Formula, Symmetry, Theory, Density [g/cm³], Energy above competing phases [meV/atom], Cohesive energy [eV/atom], States at Fermi level [per eV per atom]
Co3Ni2Cu, P4/mmm, DFT (r2SCAN), 9.19, 40, 4.54, 0.73